amorphous InGaZnO4, In atom (bonded to 5 O; 3.44 Å from the defect) at interstitial H (charge -1; as H on metal; nearest metals Zn at 1.6 Å, Ga at 1.8 Å, Ga at 2.7 Å, In at 3.1 Å and Ga at 3.3 Å) by HSE06 on r²SCAN geometries (remark: such values missed their lab check, which had only other elements; a learned potential made the glass; usually not the lowest form at this charge) => ¹¹⁵In C_Q 187 MHz